DFT results

## BaSrSnTiO6 (Pmm2)
HSE results
remark: doubtful: it includes the strain energy of another functional's geometry
mixing energy relative to Ba2SnTiO6 and Sr2SnTiO6 in the P4mm structure: 4.242 meV per atom